Computed values

Within PBEsol on HSE06 geometries, a Li–S defect pair (LiAl–SN) in wurtzite aluminum nitride (space group P6$_3$mc, No. 186) (charge +1, spin 1, about Cs symmetry, nucleus: Al with 4 N at 1.87 to 1.89 Å, 1.89 Å from the atom with the most spin, mean of 4 alike) is found to have a quadrupole coupling eQVzz/h of ²⁷Al of -3.23 MHz and a net spin on the atom (in its Voronoi cell) of 0.000 electrons. Within HSE06, Ir on Al's site in α-Al2O3 (space group R-3c) (charge +1, spin 1/2, about C3 symmetry, nucleus: Al with 6 O at 1.81 to 2.07 Å, 2.72 Å from the atom with the most spin) is found to have a quadrupole coupling eQVzz/h of ²⁷Al of 7.41 MHz, a field-gradient asymmetry η of 0.00, a net spin on the atom (in its Voronoi cell) of 0.001 electrons and a net d spin on the atom (in its PAW sphere) of -0.001 electrons.